DFT results

Within PBEsol + dilute-defect thermodynamics, the Zr self-interstitial (Zr_i) in hexagonal Al3Zr4 (space group P6/mmm, #191) (after kicking one aluminum atom out of its site) (remark: not checked against measurements) is found to have an effective E_f of the defect in stoichiometric material at low T of 4.70 eV.